DFT results

1. TaMoCo$_5$Pt in P1: PET-OMat-S (machine-learned potential) enthalpy of formation -0.21 eV/atom
2. VWS₂Se₂ in #156: optB88-vdW (remark: doubtful: it includes the strain energy of another functional's geometry) enthalpy of formation -0.72 eV/atom
3. Hf$_2$Nb$_3$N$_4$ in P$\bar{3}$m1: PET-OMat-S (machine-learned potential) enthalpy of formation -1.30 eV/atom
4. Mg$_2$CdAs$_2$O$_8$ in P$\bar{1}$: WC (remark: doubtful: it includes the strain energy of another functional's geometry) enthalpy of formation -1.75 eV/atom
5. ordered Hf$_{0.75}$Ti$_{0.25}$Te$_2$ in C2/m: SCAN+rVV10 (remark: doubtful: it includes the strain energy of another functional's geometry) enthalpy of formation -0.82 eV/atom
6. Mn$_3$FeZn$_2$Al$_2$ in Fmmm: DFT-r2SCAN enthalpy of formation -0.18 eV/atom
7. CrAs$_2$ in P$\bar{6}$m2: RPA@r2SCAN enthalpy of formation -0.09 eV/atom
8. GaAl4PAs4 in Imm2: DFT-r2SCAN enthalpy of formation -0.62 eV/atom
9. NbV$_2$Se$_4$Te$_2$ in P3m1, ferromagnetic order: r2SCAN+D3(BJ) (remark: doubtful: it includes the strain energy of another functional's geometry) enthalpy of formation -0.68 eV/atom
10. RuCo$_4$Ni$_3$ in Pmmm: DFT (LDA) (remark: doubtful: it includes the strain energy of another functional's geometry) enthalpy of formation 0.09 eV/atom
11. TaPd$_7$ in I4/mmm: DFT-PBEsol enthalpy of formation -0.34 eV/atom
12. W$_2$B$_3$ in Imm2: DFT-r2SCAN enthalpy of formation -0.29 eV/atom